Within DFT (PBEsol), Ga4PBi2Sb [I-42m, no. 121] (uniaxial [001] strain of +4.5%, laterally clamped) is found to have an average nearest-neighbor distance ⟨d_NN⟩ of 2.548 Å, a shortest bond length from P to its first coordination sphere of 2.434 Å and a d_max from P to its first coordination shell of 2.434 Å.
Within r2SCAN meta-GGA, ZrSnGe4Si2O16 [Cm] (-0.8% uniaxial strain along [001]) is found to have a calculated band gap E_g of 2.89 eV.
Mg2SSe [P3m1, no. 156] was studied in DFT (PBEsol), where its ΔH_f equals -1.31 eV atom⁻¹.
MnSnO3 (manganese metastannate) [R3c, no. 161] (biaxially strained by -2% in the (0001) plane) was studied in DFT (PBEsol), where its out-of-plane strain normal to (0001) equals 2.314 %.